Computed values

Formula & Symmetry & System & Functional & Result \\
\hline
C$_4$Cl$_3$CoO$_4$Ge & R3 & at 2 GPa & HSE06+D3(BJ) & volume per atom 17.0 Å^3/atom \\
V5ZnC2 & Immm & - & HSE06 & calculated bandgap energy 0.00 eV \\
CS$_2$ & R-3c & - & HSE06+D3 & calculated bandgap energy 4.20 eV \\
MoWSb$_3$ & Cm & - & PET-OMat-S (machine-learned potential) & volume per atom 21.6 Å^3/atom \\